Calculated properties

formula & symmetry & method & remark & ΔEf [eV atom⁻¹] \\
\hline
Mn2Ta2CSi2 & I4/mmm & hybrid DFT (HSE06) & doubtful & -0.16 \\
CaRhFeGe2 & I-4m2 & AM05 & doubtful: it includes the strain energy of another functional's geometry & -0.52 \\
WSn3S2Se6 & P3m1 & r²SCAN+rVV10 & - & -0.38 \\
Mg2YBiO6 & R3 & DFT (PBEsol) & - & -2.35 \\
Cs3SbO4 & Imm2 & SevenNet-l3i5+D3(BJ) (machine-learned potential) & - & -1.60 \\
WPtS4 & P-3m1 & SCAN & doubtful: it includes the strain energy of another functional's geometry & -0.48 \\
C6Cl4F8N2O6 & P-1 & DFT (r2SCAN) & doubtful: it includes the strain energy of another functional's geometry & -0.83 \\
ZrTaPt8 & Cmmm & DFT (r2SCAN) & - & -0.39 \\